| compound | space group | case | method | remark | ²⁷Al Fermi contact coupling A$_{iso}$ [MHz] | b(²⁷Al) = (A$_{∥}$ − A$_{iso}$)/2 [MHz] |
|---|---|---|---|---|---|---|
| wurtzite aluminum nitride | P6$_{3}$mc | (O$_\text{N}$–O$_\text{N}$) defect complex, charge -1, spin 1/2, about C1 symmetry, nucleus: Al with 1 O at 1.80 Å, 2 N at 1.90 to 1.91 Å and 1 Al at 2.54 Å, 2.9 Å from the atom with the most spin | PBEsol on HSE06 geometries | this charge is never the stable one; the isotropic part lacks core polarization | 177 | 20.0 |